Computed values

1. Ba2CdS3 (space group Pnma), Sr substituting for Ba (10-fold site), 1 in 16: r²SCAN unit cell dimension a 8.970 Å, cell length b 4.363 Å, unit-cell edge length c 17.30 Å, mean dopant-site bond length (CN = 10) 3.380 Å, relative change in mean atomic volume -0.684 %
2. Zr4InN (space group P2/m, monoclinic), neutral interstitial Zr, 24-atom cell, from the pure elements: r²SCAN+rVV10 (remark: doubtful: it includes the strain energy of another functional's geometry) E_f 4.82 eV
3. Zr3Se4Te2 (space group C2/m), sheet, 2 layers: HSE06+D3(BJ) calculated lowest direct band-gap energy E_dir 0.641 eV
4. Ta8Ag3Au (space group P1, triclinic): HSE12s (remark: doubtful: it includes the strain energy of another functional's geometry) alloy formation enthalpy from the C2/m parent compounds Ta2Au and Ta2Ag -0.156 meV per atom
5. Y4Zn3Al (space group Pmmm, orthorhombic), Ca substitutional on Y (next to 2 Al and 6 Zn), 1 in 16: PBEsol near-Fermi-level density of states (DOS, window half-width ≈ 0.4 eV) 0.780 states/eV per atom
6. GdCuGa3 (space group I4mm, tetragonal): HSE12 calculated band gap 0.00 eV
7. La4SOSe4 (space group Amm2, orthorhombic): BEEF-vdW lowest photon energy hν with α ≥ 10 μm⁻¹ 2.345 eV, reflectivity R(λ = 589 nm) 29.71 %, index of refraction n for 589 nm light 3.379, k (589 nm) 0.232, index of refraction n for 193 nm light 1.905, k (193 nm) 1.993
8. chalcopyrite MgSiAs2 (space group I-42d), Sc substituting for Mg, 1 in 16: r²SCAN+rVV10 (remark: doubtful: it includes the strain energy of another functional's geometry) substitutional energy 0.35 eV